Computed values

compound; symmetry; functional; calculated energy band gap [eV]
MgZnBr4; C2/m; r2SCAN+rVV10; 3.92
NiV₂O₆·4H₂O; C2/c; HSE06; 3.99
HgNpO₂(TeO₃)₂; C2/m; HSE06; 3.51
Fe2OF2; C2/c; HSE06; 2.73
Sc₇In₃; Immm; r2SCAN; 0.00
Fe₂SbBr₈; C2/m; HSE06; 0.44
γ′-Co₃Al; -; HSE06; 0.00
CaRu₂C₂; I4/mmm; r2SCAN; 0.00
Zr₅BSb₃; P6₃/mcm; r2SCAN; 0.00
Ca₃CoO₆; C2; HSE06; 1.56
Mn₂Fe₃Nb(PO₄)₆; R3; HSE06; 3.42
Na2FeSnF6; P1; r2SCAN+U; 2.86